Computed values

Al1 B3 N4 (space group Imm2, No. 44), under 4.5 GPa; r²SCAN+D3(BJ) (remark: doubtful); harmonic mean of the directional hole effective masses: 1.089 m_e
Al2AsSb (space group P-4m2), -1% uniaxial strain along [100]; DFT-LDA; harmonic mean of the directional hole effective masses: 0.200 m_e; strain energy per atom: 0.861 meV per atom; longitudinal stress in uniaxial tension (+) or compression (−): -1.048 GPa
O8 Si1 Ti3 (space group C2/m, No. 12); GFN1-xTB (tight binding); harmonic mean of the directional hole effective masses: 1.041 m_e
Al3 As4 In5 P4 (space group Cm, No. 8); PBE+D3(BJ); harmonic mean of the directional hole effective masses: 0.146 m_e
Al6 As1 Sb5 (space group Pm, No. 6); DFT (PBEsol); harmonic mean of the directional hole effective masses: 0.179 m_e
rutile germanium dioxide (space group P4_2/mnm, No. 136), (001)-plane biaxial strain: -0.5%; PBE+D3(BJ)-ATM; harmonic mean of the directional hole effective masses: 1.319 m_e; strain energy per atom: 0.463 meV per atom; average in-plane stress (tensile positive): -1.727 GPa
Sn3SiO8 (space group Pmmm), +1% biaxial strain in the (010) plane; AM05; harmonic mean of the directional hole effective masses: 1.977 m_e
Ge1 N4 Si2 (space group R3m, No. 160), under 16 GPa; DFT (PBEsol); harmonic mean of the directional hole effective masses: 0.827 m_e
Ba1 Ca1 O6 Ti2 (space group P4mm, No. 99), in the BaSrTi2O6 lattice; DFT (PBE) (remark: doubtful); harmonic mean of the directional hole effective masses: 1.559 m_e
In4 S1 Se3 (space group P3m1, No. 156); r²SCAN+D3(BJ); harmonic mean of the directional hole effective masses: 0.253 m_e
Al3 As2 P1 (space group Imm2, No. 44); revPBE; harmonic mean of the directional hole effective masses: 0.263 m_e
vacancy-ordered double perovskite cesium hexachloropalladate(IV) (space group Fm-3m, No. 225); r2SCAN meta-GGA (remark: doubtful); harmonic mean of the directional hole effective masses: 2.506 m_e
Cd3 Hg1 S3 Se1 (space group P3m1, No. 156); DFT (PBEsol); harmonic mean of the directional hole effective masses: 0.144 m_e; VRH shear modulus G: 16.17 GPa; Hill Young's modulus E_H: 44.42 GPa; C11: 81.75 GPa; C12: 50.24 GPa
La2WO6 (space group I-42m); DFT (PBEsol) (remark: doubtful); harmonic mean of the directional hole effective masses: 2.165 m_e
Cd2SnGeO6 (space group R3); DFT-LDA; harmonic mean of the directional hole effective masses: 1.955 m_e
rutile titanium dioxide (space group P4_2/mnm, No. 136), sheared by +3% between the [001] and [100] axes; rev-vdW-DF2 (remark: doubtful: the cell may not be fully relaxed); harmonic mean of the directional hole effective masses: 3.074 m_e; strain energy per atom: 3.451 meV per atom; shear stress τ: 3.480 GPa; vs experiment: unstrained TiO2 (anatase, I41/amd): hole mass = 0.8 m_e